DFT results

1. monoclinic Ag₃AuCu₂Sn₂ (Pm), +3% biaxial strain in the (010) plane, other dimensions held: PET-MAD-S 1.6 (machine-learned potential) total energy per atom referenced to zero strain 16.04 meV per atom, ⟨σ∥⟩ (tension positive) 4.483 GPa
2. hexagonal TiMoN₂ (P-6), +2% uniaxial strain along [11-20], other dimensions held: r2SCAN meta-GGA total energy per atom referenced to zero strain 6.021 meV per atom, uniaxial tensile stress (negative in compression) 9.406 GPa
3. 2H-gallium antimonide, +1.2% biaxial strain in the (0001) plane: DFT (PBE) total energy per atom referenced to zero strain 2.583 meV per atom, ⟨σ∥⟩ (tension positive) 1.164 GPa
4. hcp Tm (P63/mmc), -1.5% biaxial strain in the (0001) plane: CHGNet 0.3.0 (machine-learned potential) total energy per atom referenced to zero strain 2.475 meV per atom, ⟨σ∥⟩ (tension positive) -1.016 GPa
5. Nb2O5 (Cmmm), +0.8% uniaxial strain along [100]: PW91 (remark: doubtful: it includes the strain energy of another functional's geometry) total energy per atom referenced to zero strain -2.005 meV per atom
6. trigonal MgZn₂O₃ (P3m1), +1.5% biaxial strain in the (10-10) plane: rigid-ion Morse (force field) total energy per atom referenced to zero strain 2.396 meV per atom, ⟨σ∥⟩ (tension positive) 2.192 GPa
7. hexagonal MoCrC₂ (P6₃/mmc), +0.5% biaxial strain in the (0001) plane: DFT (PBEsol) total energy per atom referenced to zero strain 0.940 meV per atom, ⟨σ∥⟩ (tension positive) 3.433 GPa
8. InGaN2 (P3m1), -1.5% uniaxial strain along [1-100]: GFN1-xTB (tight binding) total energy per atom referenced to zero strain 1.077 meV per atom, uniaxial tensile stress (negative in compression) -1.560 GPa